Computed values

| compound | system | theory | remark | result |
|---|---|---|---|---|
| hydroxylated (101) surface of α-cristobalite SiO$_2$, 4.9 OH nm⁻², all single silanols | reaction O-Hf(NEt2)3* + H2O → O-Hf(NEt2)2(OH)* + HNEt2 (co-reactant's ligand exchange; following O-H* + Hf(NEt2)4 → O-Hf(NEt2)3* + HNEt2; the grafted Hf is bonded to one O and one OH of the surface), 1.63 nm² supercell | r2SCAN+rVV10 | - | Bader charge on the reacting Hf atom in the transition state 2.50 e; Bader charge on the reacting N atom in the transition state -1.27 e |
| fluorine-terminated m-HfO$_2$($\bar{1}$11) with a F surface density of 18.3 nm⁻² | ligand transfer F* + HCOOH → HCOO* + HF, which hands HCOO to a top Hf atom (originally bonded to 5 F and 3 O), 1.31 nm² supercell | r2SCAN+rVV10 | the saddle may be that of another motion; the starting site has a lower form; the surface is metastable, as it has a lower form | Bader charge on the reacting Hf atom in the transition state 2.82 e; Bader charge on the reacting F atom in the transition state -0.74 e; Bader charge on the reacting H atom in the transition state 0.79 e |
| amorphous Si3N4 with 4.3 NH2 and 4.3 NH per nm² | reaction N-H* + Hf(NMe2)4 → N-Hf(NMe2)3* + HNMe2 (Hf(NMe2)4 = tetrakis(dimethylamido)hafnium) at a full inhibitor layer of 1,2,4-triazole (bound by triazole + NH2* → C2H2N3* + NH3; 3.4 per nm²), less one molecule per cell,, 1.16 nm² cell | r2SCAN+rVV10 | one patch of a glass that a learned potential made; the slab has a lower form | Bader charge on the reacting Hf atom in the transition state 2.41 e |
| bare ruthenium(0001) | reaction HfCl4 → HfCl3* + Cl* at a full inhibitor layer of acetylacetone (enol) (bound by Hacac → C5H7O2* + ½ H2; 2.5 per nm²), surface cell area 1.57 nm² | r2SCAN+rVV10 | the inhibitors move aside, over an unknown barrier | Bader charge on the reacting Hf atom in the transition state 2.53 e; Bader charge on the reacting Cl atom in the transition state -0.57 e |
| bare W(110) | reaction HfCl4 → HfCl3* + Cl* at a full inhibitor layer of HCOOH (bound by HCOOH → CHO2* + ½ H2; 7.4 per nm²), less one molecule per cell,, 1.48 nm² cell | r2SCAN+rVV10 | - | Bader charge on the reacting Hf atom in the transition state 2.55 e; Bader charge on the reacting Cl atom in the transition state -0.63 e |
| bare copper(111) | reaction Hf(NMe2)4 → Hf(NMe2)3* + NMe2* (Hf(NMe2)4 = tetrakis(dimethylamido)hafnium) at a full inhibitor layer of iodoethane (bound by EtI → C2H5* + I*; 2.7 per nm²), less one molecule per cell,, surface cell area 1.48 nm² | r2SCAN+rVV10 | the inhibitors move aside, over an unknown barrier | Bader charge on the reacting Hf atom in the transition state 2.28 e; Bader charge on the reacting N atom in the transition state -1.15 e |
| HfF4(100) with one added HfF4 unit | ligand transfer F* + SiCl4 → Cl* + SiFCl3, which hands Cl to the added Hf atom (originally bonded to 6 F), 1.52 nm² cell | r2SCAN+rVV10 | - | Bader charge on the reacting Hf atom in the transition state 2.86 e; Bader charge on the reacting F atom in the transition state -0.82 e; Bader charge on the reacting Si atom in the transition state 3.04 e; Bader charge on the reacting Cl atom in the transition state -0.65 e |